time-dependent r²SCAN run on orthorhombic OsRuRe14 (space group Amm2, no. 38) finished: main peak position of the TDDFT energy-loss function = 28.8 eV